Simulation summary

| crystal | symmetry | method | thermal expansion along c at 300 K by a learned potential [10⁻⁶/K] |
|---|---|---|---|
| Al5CuS8 thiospinel | - | a learned potential, quasi-harmonic to first order, on a structure that the potential relaxed and DFT didn't | 8.0 |
| MoTaB2 | Amm2 | a learned potential, quasi-harmonic to first order, on a structure that the potential relaxed and DFT didn't | 4.8 |
| ScBiO4 | Cmmm | a learned potential, quasi-harmonic to first order, on a structure that the potential relaxed and DFT didn't | 6.0 |